[r²SCAN+rVV10] Bi32Cu22PdMnLa24 (I-4) (remark: the magnetic order is undecided): magnetic moment = 0.1 μB/atom